DFT results

According to DFT-PBEsol, La2TiTe (R-3m) (remark: not the ground state) has a softest optical mode frequency at q = 0 (negative if unstable) of 26.63 cm-1.